Simulation summary

HSE06+D3 run on C8H4P2 in P21/c finished: volume = 15 Å³ per atom
PET-OMat-S (machine-learned potential) run on AlMn8 in No. 139 finished: lowest optical phonon at the zone centre (negative if imaginary) = -44.50 cm⁻¹
r2SCAN meta-GGA run on Fe3VTa2 in No. 166 (remark: doubtful) finished: longitudinal speed of sound in a polycrystal = 5.278 km/s, transverse speed of sound in a polycrystal = 2.973 km/s, elastic Debye temperature = 410.9 K
SG4 run on NbRu2RhAl2 in P4mm finished: theoretical band gap = 0.0 eV
WC run on SnSrO3 in No. 74 finished: theoretical band gap = 1.8 eV; vs measured: SnSrO3 (Pnma): optical gap 3.88 eV (298 K, direct allowed transition, undoped, UV-visible absorption)
r2SCAN meta-GGA run on VSiCSn in No. 25 finished: formation energy = 0.7 eV per atom
r2SCAN meta-GGA run on Mo5Hf in No. 65 finished: density = 11.15 g/cm³, mean distance to the nearest neighbour = 2.736 Å, lattice constant a = 4.502 Å, lattice constant b = 9.657 Å, lattice constant c = 4.509 Å, mean distance from the Hf site to its 8 nearest neighbours = 2.798 Å
DFT (PBEsol) run on Ir2MnTa in No. 47, +1.5% biaxial strain in the (001) plane, other dimensions held (remark: not the ground state) finished: mean distance to the nearest neighbour = 2.723 Å, shortest distance from Mn to its first shell of neighbours = 2.723 Å, longest distance from Mn to its first shell of neighbours = 2.767 Å